Simulation summary

r²SCAN+rVV10 run on amorphous HfO2 with 6.7 F per nm², N atom (bonded to N and O) of intact adsorbed N2O, coverage 0.84 per nm² (remark: one small patch, and a learned potential made the glass; the surface is metastable, as it has a lower form) finished: d_N-N = 1.12 Å, nitrogen–oxygen bond length = 1.19 Å, vertical distance above the highest heavy atom of the adsorbate-free surface = 0.4 Å